First-principles data

Zn3SeTe2 in C222 | r²SCANh | computed band-gap energy: 2.25 eV
NdLaCo10 in Pmmm | DFT-PBE | computed band-gap energy: 0.00 eV